[r2SCAN+rVV10] acetone adsorbed on amorphous SiO2 with 2.1 OSiMe3 and 2.1 OH per nm², coverage 0.69 per nm², reacted: C4H9O (with CH3 from the surface, on Si) (remark: not checked against measurements; one small patch, and a learned potential made the glass; the surface is metastable, as it has a lower form; other products may be lower): reactive adsorption energy from the gas (negative if exothermic) = -1.66 eV
[ωB97M-V//r2SCAN+rVV10] SiCl4 on fluorinated monoclinic HfO2(001) with F_br at 7.6 nm⁻², coverage 0.95 per nm², reacted: split into SiCl3 (on Hf and O) and Cl (on Hf), 1 Si-Cl bond opened (remark: not checked against measurements; one of several forms of this termination; the surface is metastable, as it has a lower form; other products may be lower): reactive adsorption energy from the gas (negative if exothermic) = -1.83 eV
[RPBE-D3//r2SCAN+rVV10] Cl2 adsorbed on clean Si(100)-(2×2), primitive cell, buckled dimers, coverage 0.85 per nm², reacted: split into 2 × Cl (on Si), 1 Cl-Cl bond opened (remark: the same calculation in r2SCAN+rVV10 missed its lab check): reactive adsorption energy from the gas (negative if exothermic) = -5.11 eV
[rev-vdW-DF2] W(110) with adsorbed XeF2 and no other surface species or termination layer, coverage 0.88 per nm², reacted: split into Xe (on W) and 2 × F (on W), 2 Xe-F bonds opened (remark: the same calculation in r2SCAN+rVV10 missed its lab check): reactive adsorption energy from the gas (negative if exothermic) = -6.49 eV
[RPBE-D3//r2SCAN+rVV10] HfCl4 adsorbed on bare amorphous Al2O3, coverage 0.90 per nm², reacted: split into HfCl3 (on Al and O) and Cl (on Al), 1 Hf-Cl bond opened (remark: not checked against measurements; one small patch, and a learned potential made the glass; other products may be lower): reactive adsorption energy from the gas (negative if exothermic) = -2.64 eV
[HSE06-D3//r2SCAN+rVV10] Ga(NMe2)3 adsorbed on hydroxylated wurtzite ZnO(10-10), with 3.0 terminal OH, 3.0 bridging OH and 3.0 H2O per nm², coverage 0.75 per nm², reacted: GaC6H19N3 (with H from the surface, on O) (remark: not checked against measurements; counts from the monomer, though the vapour can be largely dimers; other products may be lower): reactive adsorption energy from the gas (negative if exothermic) = -2.34 eV